Zr$_{2}$NiAl$_{3}$ (space group R-3m, No. 166) was studied in r2SCAN meta-GGA (remark: The state that began with all its spins parallel has moments of quite other sizes, and lies 10 meV per spin above this order in r2SCAN, which is far less than in the model. So its spins don't follow the model, and none of these values can be relied on), where its Θ$_{CW}$ equals 97 K.
Within r2SCAN + SOC, CoNi2 (space group C2/m) is found to have a Co orbital moment for magnetization along [0.35 0 1] of 0.079 μB.
CdBeS$_{2}$ (space group Pna2$_{1}$, No. 33) was studied in r2SCAN meta-GGA, where its m$_{pol}$ (holes) equals 1.3 m_e.
Ba$_{2}$AgAuZn (space group P2$_{1}$/m, No. 11) was studied in r2SCAN meta-GGA, where its η$_{Q}$(Ag) equals 0.29, its electric field gradient V$_{zz}$ at Au equals 24.7 ×10²¹ V/m², its η$_{Q}$(Au) equals 0.56, its magnitude of C$_{Q}$(Au) equals 326 MHz and its highest ν$_{NQR}$(Au) equals 172 MHz.